DFT results

compound; space group; method; K_0 [GPa]
ZnAgAu6Ba2; No. 12; r2SCAN; 63